First-principles data

Task: estimate the TPSS result for Mn₂SSe (C222, no. 21) (remark: doubtful: it includes the strain energy of another functional's geometry).
Answer: ΔH_f -0.56 eV/atom

Q: What does PET-MAD-S 1.6 (machine-learned potential) give for Ga4Al3Sb3As4 (R3m)?
A: The lowest optical phonon frequency at Γ (imaginary shown as negative) is 30.80 cm-1.

Task: estimate the GGA-PBEsol result for SiGe (P6₃/mmc, no. 194) (under uniaxial strain of +2.4% in the [11-20] direction).
Answer: strain-induced change in total energy 5.302 meV/atom and axial stress under uniaxial loading (tensile positive) 3.294 GPa

Q: What does PET-MAD-S 1.6 (machine-learned potential) give for In3AlP2N2 (Ima2)?
A: The ΔH_f is -0.29 eV/atom.

Q: What does GGA-PBE give for MgTiO₃ (C2/m, no. 12)?
A: The directionally averaged hole effective mass (harmonic mean) is 2.209 mₑ.

Q: What does PBEsol+U give for a sheet of MnF2?
A: The valence band maximum below the vacuum level is 7.03 eV.

Q: What does GGA-PBE give for PdAg₃Au₂Sn₂ (Pm, no. 6)?
A: The density ρ is 11.69 g/cm^3, the mean nearest-neighbor separation is 2.923 angstrom, the cell length a is 5.196 angstrom, the cell length b is 4.783 angstrom, the cell length c is 6.067 angstrom and the conventional unit-cell parameter β is 90.43 deg.

Q: What does PBE+D3(BJ) give for VSnS₄ (P2/m, no. 10) (+1.5% biaxial strain parallel to (100)) (remark: not the ground state)?
A: The cell length a is 5.341 angstrom, the cell length b is 3.489 angstrom, the cell length c is 6.369 angstrom, the density ρ is 4.168 g/cm^3, the mean nearest-neighbor separation is 2.419 angstrom and the minimum first-shell distance around V is 2.377 angstrom.

Task: estimate the SCAN result for TaGe (F-43m, no. 216).
Answer: atomic volume 24.1 A^3/atom

Task: estimate the GGA-PBEsol result for a 2D sheet of InGaS₂ (at the lattice parameters of InGaSe₂) (remark: doubtful).
Answer: electron affinity χ 5.01 eV

Q: What does r²SCAN give for Ge₃C (C2/m, no. 12) (+2% biaxial strain parallel to (010))?
A: The cell length a is 7.466 angstrom, the cell length b is 7.291 angstrom, the cell length c is 6.261 angstrom, the density ρ is 5.493 g/cm^3, the mean nearest-neighbor separation is 1.958 angstrom and the minimum first-shell distance around Ge is 2.049 angstrom.

Q: What does GGA-PBEsol give for LiAu3 (Pm-3m) (on the lattice of NiAu3)?
A: The mean nearest-neighbor separation is 2.792 angstrom and the mean bond length between the Li site and its 12 nearest neighbours is 2.792 angstrom.

Task: estimate the PBE+D3(BJ) result for WMo₂ReS₈ (Imm2, no. 44) (+2.4% biaxial strain parallel to (010)).
Answer: atomic volume 17.8 A^3/atom

Task: estimate the GGA-PBE result for ZrSeN2S (I-4m2).
Answer: atomic volume 16.4 A^3/atom

Q: What does r²SCAN give for tetragonal CaTiO3 (I4/mcm) (-2% uniaxial strain along [110])?
A: The cell length a is 5.325 angstrom, the cell length c is 7.839 angstrom, the density ρ is 4.063 g/cm^3, the mean nearest-neighbor separation is 2.035 angstrom, the minimum first-shell distance around O is 1.919 angstrom and the distance from O to its farthest first-shell neighbor is 1.960 angstrom.
As measured, unstrained CaTiO3 (orthorhombic phase II, Pnma) has a density of 4.1 g/cm³ (298 K). As measured, unstrained CaTiO3 (tetragonal, I4/mcm) has a = 5.498, c = 7.783 Å (high-temperature phase, between 1498 and 1634 K).

Q: What does r²SCAN give for Na2MnFeF7 (Imma)?
A: The magnetic moment per atom is 0.00 Bohr magnetons per atom.

Task: estimate the r²SCAN result for AlGaB4N6 (Pm).
Answer: cell length a 4.780 angstrom, cell length b 2.765 angstrom, cell length c 6.830 angstrom, density ρ 4.120 g/cm^3, mean nearest-neighbor separation 1.593 angstrom and conventional unit-cell parameter β 90.08 deg

Task: estimate the GGA-PBE result for CoRu (Pm-3m).
Answer: density ρ 10.63 g/cm^3, mean nearest-neighbor separation 2.532 angstrom, cell length a 2.923 angstrom and mean bond length between the Ru site and its 8 nearest neighbours 2.532 angstrom

Q: What does WC give for NiCu₂Al (Cmmm, no. 65)?
A: The density of states within about 0.2 eV of the Fermi energy is 0.517 states/eV per atom and the average band velocity magnitude at E_F is 4.705 10⁵ m/s.

Q: What does GGA-PBEsol give for ZrMn₄Al₈ (I4/mmm, no. 139)?
A: The density of states within about 0.4 eV of the Fermi energy is 0.666 states/eV per atom.

Q: What does GGA-PBEsol give for MoCSi (I4mm, no. 107)?
A: The density of states within about 0.2 eV of the Fermi energy is 0.409 states/eV per atom and the average band velocity magnitude at E_F is 4.746 10⁵ m/s.

Task: estimate the GGA-PBE result for CrP (P-6m2).
Answer: ΔH_f -0.52 eV/atom
In the lab, CrP (Pnma) shows a formation enthalpy of -106.7 kJ/mol (298 K).

Task: estimate the GGA-PBEsol result for hcp Co (P63/mmc) (remark: without LO-TO splitting).
Answer: highest Γ-point phonon frequency 268 cm-1

Task: estimate the SevenNet-0 (machine-learned potential) result for CsMo₂Se₆ (Fd-3m, no. 227).
Answer: B_0 35 GPa